Relaxed structures from a DFT study of these cases:
- bulk polar (Pca21) Hf0.5Zr0.5O2; ordered alloy, stress-free
- bulk fcc Ni; stress-free
- a shorted capacitor of polar (Pca21) Hf0.5Zr0.5O2 (001) between Ni(001) electrodes; 10 cation planes thick, ordered alloy, fcc Ni strained to fit the film, abrupt single-domain model

They can include metastable forms, forms that only their symmetry keeps from distorting, and reference structures, such as a clean host or a free molecule. Many lattices were held, and may come from another functional. Learned potentials proposed many of the starting structures, and made any amorphous part.

A periodic stack of film and electrode (20 Hf, 54 Ni, 80 O and 20 Zr atoms, net moment 37.1 μB), relaxed in r2SCAN+rVV10 with its third lattice vector free:
174
Lattice="5.2469 5.0351 0 -5.2438 5.0351 0 -1.2732 3.3273 36.4602" pbc="T T T"
Zr -2.753 2.66 0.001
Zr 2.45 2.664 -0.001
Hf -0.147 9.916 0.028
Hf -0.154 4.886 0.08
O 3.359 5.946 0.645
O 0.713 1.593 0.67
O -1.887 5.977 0.661
O 0.745 6.614 0.699
O -1.221 3.563 1.293
O -3.85 4 1.262
O 1.389 3.975 1.284
O -1.206 8.603 1.275
Hf 0.192 2.593 2.539
Zr -2.439 4.976 2.544
Zr 2.816 4.975 2.535
Hf 0.198 7.63 2.524
O -0.663 0.9 3.224
O -0.66 5.937 3.217
O -3.295 6.682 3.206
O 1.959 6.682 3.207
O -1.361 3.581 3.794
O 1.24 3.987 3.792
O -1.361 8.614 3.788
O 1.241 9.021 3.786
Hf -0.149 4.939 5.066
Zr -2.771 7.648 5.075
Zr 2.475 7.644 5.074
Hf -0.149 9.972 5.066
O 0.696 1.62 5.745
O -1.918 5.913 5.716
O 3.329 5.912 5.721
O 0.698 6.656 5.746
O -1.205 3.574 6.325
O 1.395 3.985 6.322
O -1.204 8.607 6.324
O 1.396 9.02 6.32
Hf 0.188 2.618 7.592
Zr -2.435 4.959 7.599
Zr 2.81 4.959 7.601
Hf 0.19 7.653 7.593
O -3.287 6.689 8.245
O 1.958 6.689 8.246
O -0.66 5.942 8.271
O 4.586 5.942 8.272
O -1.358 3.581 8.849
O 1.242 3.992 8.85
O -1.356 8.615 8.849
O 1.244 9.028 8.85
Hf -0.151 4.947 10.118
Zr -2.771 7.644 10.127
Zr 2.474 7.646 10.128
Hf -0.149 9.981 10.119
O -1.92 5.913 10.769
O 3.326 5.913 10.769
O -4.549 6.662 10.794
O 0.697 6.662 10.795
O -1.205 3.575 11.377
O 1.395 3.989 11.375
O -1.204 8.61 11.378
O 1.397 9.024 11.377
Hf 0.19 2.622 12.643
Hf 0.192 7.658 12.645
Zr -2.431 4.962 12.653
Zr 2.812 4.961 12.651
O -0.651 5.938 13.314
O -3.28 6.698 13.285
O 1.966 6.698 13.287
O -0.651 10.973 13.314
O -1.352 3.579 13.904
O 1.247 3.997 13.903
O -1.351 8.615 13.904
O 1.249 9.033 13.908
Hf -0.151 4.946 15.171
Zr -2.773 7.647 15.174
Zr 2.474 7.648 15.175
Hf -0.154 9.983 15.168
O -1.938 5.892 15.787
O 3.308 5.898 15.792
O -4.561 6.677 15.817
O 0.684 6.68 15.82
O -1.211 3.566 16.436
O 1.388 3.995 16.428
O -1.213 8.602 16.435
O 1.386 9.031 16.439
Hf 0.206 2.606 17.684
Zr -2.43 4.967 17.687
Zr 2.821 4.966 17.693
Hf 0.201 7.658 17.683
O -0.611 5.889 18.271
O -3.229 6.74 18.263
O 1.997 6.736 18.279
O -0.606 10.914 18.273
O -1.338 3.546 18.971
O 1.273 4.013 18.954
O -1.324 8.592 18.979
O 1.272 9.047 18.986
Hf -0.184 4.939 20.149
Zr 2.449 7.65 20.212
Zr -2.79 7.677 20.219
Hf -0.168 9.983 20.197
O 3.254 5.839 20.643
O -1.996 5.857 20.649
O -4.651 6.792 20.61
O 0.605 6.727 20.698
O 1.287 4.117 21.498
O -1.243 8.573 21.532
O -1.324 3.598 21.552
O 1.307 9.049 21.56
Hf -5.07 7.634 22.545
Zr -2.52 5.103 22.631
Hf 0.2 7.527 22.626
Zr -2.393 10.006 22.635
O -3.091 7.072 22.776
O 2.072 6.796 22.942
O -0.456 10.81 22.885
O -0.596 5.711 23.183
Ni -3.304 7.792 24.649
Ni 0.301 4.541 24.685
Ni 0.095 11.072 24.778
Ni -1.426 6.311 24.931
Ni 1.978 6.368 24.863
Ni -1.476 2.938 24.953
Ni -3.229 4.56 25.04
Ni -1.622 9.49 25.043
Ni 0.237 8.055 25.12
Ni -3.258 6.264 26.638
Ni -4.999 7.885 26.552
Ni -3.324 9.562 26.598
Ni -1.459 4.583 26.652
Ni 0.282 6.243 26.673
Ni -1.533 7.887 26.722
Ni 2.006 7.937 26.728
Ni -1.55 11.276 26.654
Ni 0.223 9.672 26.757
Ni 0.241 4.544 28.413
Ni -1.505 6.232 28.438
Ni 1.981 6.225 28.434
Ni -3.275 7.931 28.418
Ni 0.238 7.934 28.449
Ni 3.741 7.93 28.424
Ni -1.531 9.61 28.434
Ni 1.993 9.621 28.445
Ni 0.231 11.312 28.442
Ni -1.514 4.561 30.199
Ni 0.237 6.241 30.179
Ni -3.265 6.265 30.187
Ni -5.011 7.924 30.203
Ni -1.513 7.939 30.195
Ni 1.985 7.914 30.188
Ni -3.255 9.603 30.205
Ni 0.231 9.616 30.203
Ni -1.514 11.282 30.203
Ni 0.245 4.569 31.947
Ni -1.513 6.257 31.921
Ni 1.977 9.603 31.931
Ni 1.992 6.263 31.98
Ni -3.246 7.916 31.972
Ni 0.221 7.911 31.958
Ni 3.734 7.899 31.969
Ni -1.516 9.622 31.995
Ni 0.228 11.302 31.983
Ni -1.508 4.562 33.6
Ni 0.251 9.606 33.641
Ni -3.244 6.135 33.706
Ni 0.219 6.15 33.713
Ni -4.997 8.03 33.747
Ni 1.981 8.032 33.718
Ni -3.279 9.616 33.654
Ni -1.525 7.961 33.8
Ni -1.512 11.197 33.949
O 2.485 7.082 35.244
O -2.783 7.162 35.235
O -0.198 7.22 35.218
O -0.246 12.045 35.247
